First-principles data

We ran r²SCAN on tetragonal SrMgIrGe2 in I-4m2 and found that its CIELAB lightness L* is 71, its color coordinate a* is -3, its CIELAB b* is -3 and its chroma (C*ab) is 4.
When monoclinic Pt8Cu2Al in C2/m is calculated with r²SCAN, the CIELAB lightness L* is 86, the color coordinate a* is 0.00, the CIELAB b* is 4 and the chroma (C*ab) is 4.